Computed values

formula & space group & case & functional & remark & result \\
\hline
NiSrP & P-6m2 & - & HISS & - & bulk modulus K 87 GPa \\
Be2GePbP4 & I-4 & - & MACE-MPA-0 (machine-learned potential) & - & enthalpy of formation -0.11 eV/atom \\
PbO2 & Pnma & - & DFT-PBEsol & - & minimum optical phonon frequency ω_min at the Γ point (imaginary modes negative) 49.72 cm^-1 \\
SnNi & P63/mmc & - & MACE-MPA-0 (machine-learned potential) & - & minimum optical phonon frequency ω_min at the Γ point (imaginary modes negative) 132.3 cm^-1 \\
SnAlZr6 & P4/mmm & - & optB88-vdW & - & average volume per atom 21.5 Å3/atom \\
PbCdAu2S2Se2 & Fmm2 & lattice fixed to that of Ag2CdPbS2Se2 & PBEsol+D3 & - & calculated E_gap 0.00 eV \\
BiMg2CaAs & P3m1 & - & DFT-r2SCAN & - & average volume per atom 26.6 Å3/atom \\
TiZrN2O & Fmm2 & - & DFT-HSE06 & doubtful: it includes the strain energy of another functional's geometry & ΔE_mix vs. I4/mmm Zr2N2O and I4/mmm Ti2N2O 30.83 meV atom⁻¹ \\
beta-Sn & - & biaxially strained by +1.6% in the (100) plane, cell otherwise fixed & WC+SOC & - & DOS within ~0.2 eV of E_F 0.507 states/eV per atom; Fermi velocity averaged over the Fermi surface 11.87 10⁵ m/s \\
PtLa2Si3 & Imm2 & - & PET-OMAD-S (machine-learned potential) & - & bulk modulus K 102 GPa \\
GaPtLaZn2 & I4mm & - & DFT-r2SCAN & - & average volume per atom 19.6 Å3/atom \\
Nb3B4 & Immm & +4.5% shear strain between [010] and [001] & DFT-PBEsol & - & minimum optical phonon frequency ω_min at the Γ point (imaginary modes negative) 199.4 cm^-1 \\
LiAuCl2 & I-42d & - & PBE0 & - & calculated lowest direct bandgap 3.247 eV \\
Mg3SSeTe & Imm2 & - & DFT-r2SCAN & - & CBM effective mass 0.26 m_e \\
AgNiY & Cmcm & - & PET-OMat-S (machine-learned potential) & - & bulk modulus K 86 GPa \\
K2CN2 & C2/m & - & DFT-r2SCAN & - & average high-frequency dielectric constant 2.621; polarization-averaged long-wavelength refractive index 1.619 \\